{"formula": "cubic ThBi", "sg": "#221", "xc": "r2SCAN+rVV10", "n(Th 6d) per atom summed over filled states": 2.8, "n(Th 5f) per atom summed over filled states": 0.5, "occupied Th 5f band center relative to the Fermi level [eV]": -1.38, "n(Bi 6s) per atom summed over filled states": 1.6, "occupied Bi 6s band center relative to the Fermi level [eV]": -10.82, "n(Bi 6p) per atom summed over filled states": 3.4}
{"formula": "cubic Nb₂MnFe", "sg": "#225", "xc": "r²SCAN", "n(Nb 4d) per atom summed over filled states": 4.3, "occupied Nb 4d band center relative to the Fermi level [eV]": -2.69, "n(Mn 3d) per atom summed over filled states": 5.9, "occupied Mn 3d band center relative to the Fermi level [eV]": -1.83, "n(Fe 3d) per atom summed over filled states": 6.8, "occupied Fe 3d band center relative to the Fermi level [eV]": -2.21}
{"formula": "monoclinic Ba₈Pt₂AuIn", "sg": "#10", "xc": "r²SCAN", "n(Ba 5p) per atom summed over filled states": 6.0, "occupied Ba 5p band center relative to the Fermi level [eV]": -14.49, "n(Pt 5d) per atom summed over filled states": 9.5, "occupied Pt 5d band center relative to the Fermi level [eV]": -3.03, "n(Au 5d) per atom summed over filled states": 9.9, "occupied Au 5d band center relative to the Fermi level [eV]": -4.83}
{"formula": "orthorhombic ZrRhGe", "sg": "#62", "xc": "r²SCAN", "n(Zr 4d) per atom summed over filled states": 3.0, "occupied Zr 4d band center relative to the Fermi level [eV]": -2.35, "n(Rh 4d) per atom summed over filled states": 8.3, "occupied Rh 4d band center relative to the Fermi level [eV]": -2.95, "n(Ge 4s) per atom summed over filled states": 1.3, "occupied Ge 4s band center relative to the Fermi level [eV]": -9.50}
{"formula": "tetragonal Co₂Pd", "sg": "#139", "xc": "r²SCAN", "n(Co 3d) per atom summed over filled states": 7.6, "occupied Co 3d band center relative to the Fermi level [eV]": -3.16, "n(Pd 4d) per atom summed over filled states": 9.4, "occupied Pd 4d band center relative to the Fermi level [eV]": -3.35}
{"formula": "cubic Rh₂CuSb", "sg": "#225", "xc": "r²SCAN", "n(Rh 4d) per atom summed over filled states": 8.6, "occupied Rh 4d band center relative to the Fermi level [eV]": -3.00, "n(Cu 3d) per atom summed over filled states": 9.8, "occupied Cu 3d band center relative to the Fermi level [eV]": -2.81, "n(Sb 5s) per atom summed over filled states": 1.5, "occupied Sb 5s band center relative to the Fermi level [eV]": -11.36}
{"formula": "monoclinic Ag₂Mg₃(AsO₄)₃", "sg": "#15", "xc": "r²SCAN", "n(Ag 4d) per atom summed over filled states": 9.6, "DOS-weighted average of E − E_VBM over occupied Ag 4d states [eV]": -2.67, "n(As 4s) per atom summed over filled states": 0.5, "DOS-weighted average of E − E_VBM over occupied As 4s states [eV]": -9.30, "n(As 4p) per atom summed over filled states": 1.2, "DOS-weighted average of E − E_VBM over occupied As 4p states [eV]": -5.61}
{"formula": "monoclinic Ag₃Mg₂RuO₆", "sg": "#12", "xc": "r²SCAN", "n(Ag 4d) per atom summed over filled states": 9.9, "DOS-weighted average of E − E_VBM over occupied Ag 4d states [eV]": -2.76, "n(Ru 4d) per atom summed over filled states": 5.6, "DOS-weighted average of E − E_VBM over occupied Ru 4d states [eV]": -4.48, "n(O 2p) per atom summed over filled states": 5.1, "DOS-weighted average of E − E_VBM over occupied O 2p states [eV]": -3.29}
{"formula": "orthorhombic La₂Mg₄IrPt", "sg": "#38", "xc": "r²SCAN", "n(La 5d) per atom summed over filled states": 2.6, "occupied La 5d band center relative to the Fermi level [eV]": -2.10, "n(La 4f) per atom summed over filled states": 0.2, "occupied La 4f band center relative to the Fermi level [eV]": -1.63, "n(Ir 5d) per atom summed over filled states": 8.5, "occupied Ir 5d band center relative to the Fermi level [eV]": -2.31}
{"formula": "Cs4Os2OCl10", "sg": "Pbca", "xc": "r2SCAN+rVV10", "n(Cs 5p) per atom summed over filled states": 6.0, "DOS-weighted average of E − E_VBM over occupied Cs 5p states [eV]": -7.41, "n(Os 5d) per atom summed over filled states": 6.0, "DOS-weighted average of E − E_VBM over occupied Os 5d states [eV]": -2.81, "n(O 2p) per atom summed over filled states": 4.5, "DOS-weighted average of E − E_VBM over occupied O 2p states [eV]": -6.74}
{"formula": "orthorhombic BaVF₄", "sg": "#63", "xc": "r2SCAN+U", "n(Ba 5p) per atom summed over filled states": 5.9, "DOS-weighted average of E − E_VBM over occupied Ba 5p states [eV]": -13.54, "n(V 3d) per atom summed over filled states": 3.4, "DOS-weighted average of E − E_VBM over occupied V 3d states [eV]": -0.89, "n(F 2p) per atom summed over filled states": 5.7, "DOS-weighted average of E − E_VBM over occupied F 2p states [eV]": -6.20}
{"formula": "tetragonal Sc₄Rh₃Au", "sg": "#123", "xc": "r²SCAN", "n(Sc 3d) per atom summed over filled states": 1.8, "occupied Sc 3d band center relative to the Fermi level [eV]": -2.55, "n(Rh 4d) per atom summed over filled states": 8.4, "occupied Rh 4d band center relative to the Fermi level [eV]": -2.85, "n(Au 5d) per atom summed over filled states": 9.6, "occupied Au 5d band center relative to the Fermi level [eV]": -5.34}
{"formula": "tetragonal PdPtCuSn", "sg": "#119", "xc": "r²SCAN", "n(Sn 5s) per atom summed over filled states": 1.4, "occupied Sn 5s band center relative to the Fermi level [eV]": -8.69, "n(Sn 5p) per atom summed over filled states": 2.8, "occupied Sn 5p band center relative to the Fermi level [eV]": -4.70}
{"formula": "Au13Ge2", "sg": "P-1", "xc": "r²SCAN", "n(Au 5d) per atom summed over filled states": 9.7, "occupied Au 5d band center relative to the Fermi level [eV]": -4.35, "n(Ge 4s) per atom summed over filled states": 1.7, "occupied Ge 4s band center relative to the Fermi level [eV]": -8.71, "n(Ge 4p) per atom summed over filled states": 2.9, "occupied Ge 4p band center relative to the Fermi level [eV]": -4.21}
{"formula": "orthorhombic ordered Sn₀.₂₅Ge₀.₇₅Se", "sg": "#31", "xc": "r2SCAN+rVV10", "n(Se 4p) per atom summed over filled states": 4.4, "DOS-weighted average of E − E_VBM over occupied Se 4p states [eV]": -3.31}
{"formula": "monoclinic TlHgInI₂", "sg": "#11", "xc": "r2SCAN+rVV10", "n(Tl 6s) per atom summed over filled states": 1.9, "DOS-weighted average of E − E_VBM over occupied Tl 6s states [eV]": -4.68, "n(Tl 6p) per atom summed over filled states": 1.2, "n(Hg 5d) per atom summed over filled states": 10, "DOS-weighted average of E − E_VBM over occupied Hg 5d states [eV]": -6.08, "n(In 5s) per atom summed over filled states": 1.9}
{"formula": "tetragonal GdCoAl₄Si₂", "sg": "#123", "xc": "r²SCAN", "n(Gd 5d) per atom summed over filled states": 2.2, "occupied Gd 5d band center relative to the Fermi level [eV]": -3.40, "n(Gd 4f) per atom summed over filled states": 7.1, "occupied Gd 4f band center relative to the Fermi level [eV]": -5.77, "n(Co 3d) per atom summed over filled states": 8.1, "occupied Co 3d band center relative to the Fermi level [eV]": -1.99}
{"formula": "AuIn5Te8", "sg": "C2", "xc": "r2SCAN+rVV10", "n(Au 5d) per atom summed over filled states": 9.8, "DOS-weighted average of E − E_VBM over occupied Au 5d states [eV]": -3.59, "n(In 5s) per atom summed over filled states": 1.1, "DOS-weighted average of E − E_VBM over occupied In 5s states [eV]": -6.36, "n(In 5p) per atom summed over filled states": 1.7, "n(Te 5s) per atom summed over filled states": 1.7}
{"formula": "orthorhombic Mo₁₂Ga₂AlSi", "sg": "#47", "xc": "r²SCAN", "n(Mo 4d) per atom summed over filled states": 5.3, "occupied Mo 4d band center relative to the Fermi level [eV]": -2.82, "n(Ga 4s) per atom summed over filled states": 1.0, "occupied Ga 4s band center relative to the Fermi level [eV]": -7.84, "n(Ga 4p) per atom summed over filled states": 2.3, "occupied Ga 4p band center relative to the Fermi level [eV]": -3.50}
{"formula": "tetragonal MgPd₆In", "sg": "#107", "xc": "r²SCAN", "n(Pd 4d) per atom summed over filled states": 9.4, "occupied Pd 4d band center relative to the Fermi level [eV]": -2.47, "n(In 5s) per atom summed over filled states": 1.1, "occupied In 5s band center relative to the Fermi level [eV]": -6.07, "n(In 5p) per atom summed over filled states": 1.9, "occupied In 5p band center relative to the Fermi level [eV]": -3.62}
{"formula": "monoclinic Hf₂Ti₄Ge₃N₃", "sg": "#15", "xc": "r²SCAN", "n(Ge 4p) per atom summed over filled states": 2.9, "occupied Ge 4p band center relative to the Fermi level [eV]": -3.68, "n(N 2p) per atom summed over filled states": 4.1, "occupied N 2p band center relative to the Fermi level [eV]": -5.82}
{"formula": "tetragonal silver gallium diselenide (AgGaSe₂)", "sg": "#115", "xc": "r2SCAN+rVV10", "n(Ag 4d) per atom summed over filled states": 9.8, "DOS-weighted average of E − E_VBM over occupied Ag 4d states [eV]": -3.54, "n(Ga 4s) per atom summed over filled states": 1.0, "DOS-weighted average of E − E_VBM over occupied Ga 4s states [eV]": -7.77, "n(Ga 4p) per atom summed over filled states": 1.7, "n(Se 4p) per atom summed over filled states": 4.6}
{"formula": "orthorhombic Ca₈Al₂Si", "sg": "#71", "xc": "r²SCAN", "n(Al 3p) per atom summed over filled states": 3.9, "occupied Al 3p band center relative to the Fermi level [eV]": -1.16, "n(Si 3p) per atom summed over filled states": 4.3, "occupied Si 3p band center relative to the Fermi level [eV]": -1.97}
{"formula": "trigonal Zr₂Rh₃In", "sg": "#164", "xc": "r²SCAN", "n(Zr 4d) per atom summed over filled states": 2.8, "occupied Zr 4d band center relative to the Fermi level [eV]": -3.23, "n(Rh 4d) per atom summed over filled states": 8.3, "occupied Rh 4d band center relative to the Fermi level [eV]": -3.06, "n(In 5s) per atom summed over filled states": 1.1, "occupied In 5s band center relative to the Fermi level [eV]": -6.82}
{"formula": "triclinic C₁₄H₂₆NiO₆", "sg": "#2", "xc": "r2SCAN+rVV10", "n(Ni 3d) per atom summed over filled states": 8.2, "DOS-weighted average of E − E_VBM over occupied Ni 3d states [eV]": -1.53, "n(H 1s) per atom summed over filled states": 0.6, "DOS-weighted average of E − E_VBM over occupied H 1s states [eV]": -5.86, "n(C 2p) per atom summed over filled states": 2.8, "DOS-weighted average of E − E_VBM over occupied C 2p states [eV]": -5.68}
{"formula": "rhombohedral Na₄TlY₃O₈", "sg": "#166", "xc": "r²SCAN", "n(Tl 6s) per atom summed over filled states": 0.9, "DOS-weighted average of E − E_VBM over occupied Tl 6s states [eV]": -5.06, "n(Tl 6p) per atom summed over filled states": 0.8, "DOS-weighted average of E − E_VBM over occupied Tl 6p states [eV]": -2.39, "n(Y 4d) per atom summed over filled states": 1.2, "DOS-weighted average of E − E_VBM over occupied Y 4d states [eV]": -1.94}
{"formula": "Al2TeS4", "sg": "I4/m", "xc": "r²SCAN", "n(Al 3p) per atom summed over filled states": 1.6, "n(Te 5s) per atom summed over filled states": 2.0, "DOS-weighted average of E − E_VBM over occupied Te 5s states [eV]": -10.08, "n(Te 5p) per atom summed over filled states": 3.6, "DOS-weighted average of E − E_VBM over occupied Te 5p states [eV]": -2.37, "n(S 3p) per atom summed over filled states": 4.7}
{"formula": "rhombohedral Tl₃MnIn₃Cl₈", "sg": "#166", "xc": "r2SCAN+U+rVV10", "n(Tl 6s) per atom summed over filled states": 1.9, "DOS-weighted average of E − E_VBM over occupied Tl 6s states [eV]": -4.10, "n(Tl 6p) per atom summed over filled states": 0.8, "n(Mn 3d) per atom summed over filled states": 5.2, "DOS-weighted average of E − E_VBM over occupied Mn 3d states [eV]": -3.53, "n(In 5s) per atom summed over filled states": 1.9}
{"formula": "tetragonal Y₂MgGe₂", "sg": "#127", "xc": "r²SCAN", "n(Y 4d) per atom summed over filled states": 2.2, "occupied Y 4d band center relative to the Fermi level [eV]": -2.11, "n(Ge 4s) per atom summed over filled states": 1.4, "occupied Ge 4s band center relative to the Fermi level [eV]": -8.81, "n(Ge 4p) per atom summed over filled states": 3.3, "occupied Ge 4p band center relative to the Fermi level [eV]": -2.67}
{"formula": "monoclinic C₅H₆MnN₂O₆", "sg": "#14", "xc": "r2SCAN+U+rVV10", "n(N 2p) per atom summed over filled states": 3.2, "DOS-weighted average of E − E_VBM over occupied N 2p states [eV]": -5.73, "n(H 1s) per atom summed over filled states": 0.4, "DOS-weighted average of E − E_VBM over occupied H 1s states [eV]": -7.80}
{"formula": "orthorhombic Ca₂AlCrO₅", "sg": "#46", "xc": "r2SCAN+U", "n(Al 3p) per atom summed over filled states": 0.7, "DOS-weighted average of E − E_VBM over occupied Al 3p states [eV]": -4.83, "n(Cr 3d) per atom summed over filled states": 4.1, "DOS-weighted average of E − E_VBM over occupied Cr 3d states [eV]": -2.58, "n(O 2p) per atom summed over filled states": 5.2, "DOS-weighted average of E − E_VBM over occupied O 2p states [eV]": -3.58}
{"formula": "trigonal Ca₂RuZn₆", "sg": "#164", "xc": "r²SCAN", "n(Ru 4d) per atom summed over filled states": 8.1, "occupied Ru 4d band center relative to the Fermi level [eV]": -1.59, "n(Zn 3d) per atom summed over filled states": 10, "occupied Zn 3d band center relative to the Fermi level [eV]": -7.38}